Calculations on tetragonal BiCu2KO4 (P4/mmm) with r²SCAN+rVV10 yield a bulk modulus K of 99 GPa.

With PBE, we obtain for trigonal C5Si4Ti (P3m1) a bulk modulus K of 202 GPa.